Computed values

[harmonic transition-state theory on rev-vdW-DF2] Rh(acac)(CO)2(ads) → Rh(CH3C(O)CHC(CH2)O)(CO)2(ads) + H(ads) on Rh(211) at a preadsorbed CO coverage of 7.3 nm⁻², 1.78 nm² cell, acac: acetylacetonate (remark: this method missed its lab check on clean surfaces' barriers; the barrier may be too high, as the path starts above the reactants' lowest state; may be too fast, as any rise to the separated fragments isn't counted): log10(k_f/s⁻¹) at 200 °C = 7.3, log10(k_f/s⁻¹) at 300 °C = 8.2, log10(k_f/s⁻¹) at 400 °C = 8.7, log10 of the reactive uptake coefficient at 300 °C, excluding site blocking by the layer = 0.0
[r²SCAN ΔSCF on r²SCAN+rVV10 geometries] bare monoclinic HfO2(001), Si atom (in C3H10NSi; bonded to N and 3 C) of reacted SiMe3(NHSiMe3) (split into C3H10NSi (on Hf) and C3H9Si (on O)), coverage 0.95 per nm² (remark: not checked against measurements; the surface is metastable, as it has a lower form; other products may be lower): core-level Si 2p3/2 binding-energy shift relative to Si bonded to N and 3 C in gaseous SiMe3(NHSiMe3) = -0.17 eV, initial-state part of the Si 2p3/2 shift (relative to Si bonded to N and 3 C in gaseous SiMe3(NHSiMe3)) = 0.91 eV, final-state (screening) part of the Si 2p3/2 shift (relative to Si bonded to N and 3 C in gaseous SiMe3(NHSiMe3)) = -1.08 eV
[r²SCAN on r²SCAN+rVV10 geometries] amorphous InGaZnO4 with a surface OH density of 6.9 nm⁻², N atom (in C6H16HfN2; bonded to 2 C and Hf) of the adsorbed product of the step O-H* + O-Hf(NEtMe)3* → (O)2Hf(NEtMe)2* + HNEtMe (earlier: Hf(NEtMe)4 binds at O-H and loses NEtMe as HNEtMe), coverage 0.86 per nm² (remark: one small patch, and a learned potential made the glass; the surface is metastable, as it has a lower form; the product may have lower forms): ground-state q_Bader(N) = -1.30 e, Bader charge on N in the core-hole state, including the charge of the hole = -1.21 e, adsorbate Bader electron gain in the core-hole state (overstates charge transfer) = 0.24
[PBEsol ΔSCF on r²SCAN+rVV10 geometries] hydroxylated monoclinic ZrO2(-111), with 4.5 bridging OH per nm², C atom (in C4H10O3P; bonded to 2 H and 2 C; one of 2 alike) of reacted BuPO3H2 (split into C4H10O3P (on Zr) and H (on O)), coverage 0.75 per nm² (remark: not checked against measurements; other products may be lower): core-level C 1s binding-energy shift (relative to C bonded to 2 H and 2 C in gaseous BuPO3H2, a mean over 2 such atoms) = -0.84 eV
[r2SCAN meta-GGA] cubic Y2O3 in Ia-3, H interstitial defect paired with a Si-on-Y substitution (H(i)–Si(Y)), charge 0, on the Y site with 6 O at 2.28 Å, atom: O with 3 Y at 2.12 to 2.20 Å, 2.5 Å from the defect: O Bader charge q (ground state) = -1.41 e, defect-induced change in the Bader charge on oxygen = 0.06 e
[PBEsol ΔSCF on r²SCAN geometries] HfZrO4 in Pc, C on O's site next to Ta on Hf's site, polar orthorhombic phase, Hf and Zr in alternate (001) planes, charge -1, on the O site with 2 Hf at 2.12 to 2.24 Å and 2 Zr at 2.15 to 2.26 Å, atom: Ta with 1 C at 1.94 Å and 6 O at 2.00 to 2.29 Å, part of the defect (remark: such values missed their lab check, which had only other elements; the frozen core may make Ta's shifts 10 to 20% too large): Ta 4f core-level binding energy shift relative to substitutional Ta on the Hf site in charge state +1 = -1.73 eV
[r²SCAN+rVV10] Ru(0001) with one fcc-bound H atom per top-layer Ru atom, O atom (in C8H21HfO4; bonded to C and Hf; O-C 1.40 Å, O-Hf 1.91 Å) of reacted Hf(OEt)4 (turned into C8H21HfO4 (with H from the slab, on Ru)), coverage 0.63 per nm² (remark: other products may be lower): Δz above the uppermost heavy atom of the adsorbate-free surface = 3.1 Å
[ωB97M-V/SMD//B3LYP-D4] second transition state in the aqueous oxidation of the Si-C bond of Si(OSiH3)2(OH)-CH3 (a cluster model of a low-k organosilicate) by H2SO5, 3 further explicit waters, etchant at 1 mol/L, its parts already together, multistep oxidation; at this point: C-O forms, Si-C breaks, O-O breaks and 2 H transfers (remark: probably too high, as this functional overestimates saddles with a long O-O bond): WBI of the Si–C bond to the leaving group = 0.53, net atomic charge of the silicon centre from intrinsic atomic orbitals = 1.81 e, q_IAO(leaving C) = -0.77 e